| Compound | Space group | Method | Result |
|---|---|---|---|
| YAlS3 | Pnma, #62 | r2SCAN | electrons per atom (filled shells, Y 4d) 1.7; electrons per atom (filled shells, Al 3p) 1.7; electrons per atom (filled shells, S 3p) 4.8; band centre from the valence band top (filled shells, S 3p) -2.35 eV |
| C12H14N2O3S3 | P-1, #2 | r2SCAN+rVV10 | volume 10 Å³ per atom |
| ZnIn4Ga5 | C2, #5 | r2SCAN | width of hyperbolic range 0.00 eV; mean interband ε2 from 800 to 2500 nm 107 |
| BaBi3 | Cmcm, #63 | r2SCAN+rVV10 | resistivity times mean free path along worst axis 43.9 ×10⁻¹⁶ Ω m² |
| Ti4GaSb | P4/mcc, #124 | r2SCAN | states at Fermi level with spin-orbit coupling 0.55 per eV per atom |
| Cs3RbHg2Cl8 | P-3m1 | r2SCAN+rVV10 shifted to the HSE06 gap | onset of direct absorption at 1 per μm 4.53 eV; computed onset above band gap 0.01 eV; onset of direct absorption at 10 per μm 4.96 eV; direct absorption at 589 nm 0.00 per μm; efficiency of an ideal solar cell 0.5 μm thick by direct absorption 0.0 % |
| Ni5CuGa4 | P4/mmm, #123 | r2SCAN | states at the Fermi level per eV per atom of its element (Ni 3d) 0.52; states at the Fermi level per eV per atom of its element (Cu 3d) 0.12; states at the Fermi level per eV per atom of its element (Ga 4s) 0.042; states at the Fermi level per eV per atom of its element (Ga 4p) 0.23 |
| Ba2PdSe | Cmcm, #63 | r2SCAN+rVV10 | elastic constant (C44) 17.7 GPa; elastic constant (C55) 31.8 GPa; elastic constant (C66) 12.8 GPa |